Simulation summary

MgPd4Zn3 intermetallic (P4/mmm, tetragonal) / r2SCAN / ΔE_f: -0.64 eV/atom
SrH2F4 (Fddd) / r2SCAN / ΔE_f: -2.82 eV/atom